formula  symmetry  functional  lattice parameter along the a axis [angstrom]  unit-cell edge length c [angstrom]
Ca2Ag  I4/mcm  r2SCAN  7.480  6.664